DFT results

CoCu2 (Fm-3m) was studied in optB86b-vdW (remark: doubtful: it includes the strain energy of another functional's geometry), where its formation energy equals 0.7 eV atom⁻¹. Cd2ZnS2Se (I-4m2, #119) was studied in MS2 (remark: doubtful: it includes the strain energy of another functional's geometry), where its formation energy equals -0.6 eV atom⁻¹. Within PET-MAD-S 1.6 (machine-learned potential), Ag5FI4 (I4/mmm, #139) is found to have a formation energy of -0.5 eV atom⁻¹. Within PET-OMat-S (machine-learned potential), MgPb3Zn2Te6 (P3m1, #156) is found to have a formation energy of -0.4 eV atom⁻¹. MgPbSSe (P3m1) was studied in LDA, where its formation energy equals -0.8 eV atom⁻¹. Within optB88-vdW, ordered GaTe0.5Se0.5 (R3m, #160) is found to have a formation energy of -0.5 eV atom⁻¹. Within r²SCAN, AlB2-type YB2 is found to have a formation energy of -0.6 eV atom⁻¹. Within PET-OMAD-S (machine-learned potential), SiIn (I-4m2, #119) is found to have a formation energy of 0.4 eV atom⁻¹. Within GGA-PBEsol, TaTiW5Mo (R3m, #160) is found to have a formation energy of -0.1 eV atom⁻¹. Within MACE-MPA-0 (machine-learned potential), clinoenstatite (MgSiO3) is found to have a formation energy of -3.0 eV atom⁻¹. Experiment gives it a formation enthalpy of -1546.8 kJ/mol (clinoenstatite, 298.15 K). Within MACE-MPA-0 (machine-learned potential), CsCl-type HgMn (Pm-3m) is found to have a formation energy of 0.3 eV atom⁻¹. Experiment gives it a formation enthalpy of -1 kcal/mol. ordered WS1.5Te0.5 (P3m1, #156) was studied in LDA, where its formation energy equals -0.7 eV atom⁻¹. Within SevenNet-l3i5+D3(BJ) (machine-learned potential), Cd3Be3SSe5 (P3m1, #156) is found to have a formation energy of -0.6 eV atom⁻¹. GaAlAsBi (Pmm2) was studied in PET-MAD-S 1.6 (machine-learned potential), where its formation energy equals -0.2 eV atom⁻¹. Within optB86b-vdW, Sr3PbTi2O9 (P-3m1, #164) (remark: doubtful: it includes the strain energy of another functional's geometry) is found to have a formation energy of -2.9 eV atom⁻¹. NaInB2C2 (P-3m1, #164) was studied in PET-OMat-S (machine-learned potential), where its formation energy equals 0.2 eV atom⁻¹. Within GGA-PBEsol, BiCrO3 (P4mm, #99) (remark: not the ground state) is found to have a formation energy of -1.6 eV atom⁻¹. Within SevenNet-l3i5 (machine-learned potential), PbTiO2Te (Pmm2, #25) is found to have a formation energy of -1.5 eV atom⁻¹. Within GGA-PBE, Pb2ScTaS6 (Pmma) is found to have a formation energy of -0.9 eV atom⁻¹. La2Si2O7 (Cmc21) was studied in SevenNet-l3i5 (machine-learned potential), where its formation energy equals -3.0 eV atom⁻¹. Within LDA, 2H-WSe2 is found to have a formation energy of -0.6 eV atom⁻¹. In experiments on it, the formation enthalpy is -185.5 kJ/mol (powder, 298.15 K, fluorine combustion calorimetry). Within MACE-MPA-0 (machine-learned potential), Ni4Sb3S5 (R3, #146) is found to have a formation energy of -0.3 eV atom⁻¹. ordered Cs0.6Rb0.4Cl (P4/mmm, #123) was studied in r2SCAN+D4 (remark: doubtful: it includes the strain energy of another functional's geometry), where its formation energy equals -2.2 eV atom⁻¹. LiIn3 (P63/mmc) was studied in rSCAN (remark: doubtful: it includes the strain energy of another functional's geometry), where its formation energy equals -0.2 eV atom⁻¹.